Simulation summary

crystal & symmetry & functional & mean distance from Pd to its 4 nearest neighbours [Å] \\
\hline
FeCoPd2B4 & Pm & LDA & 2.236 \\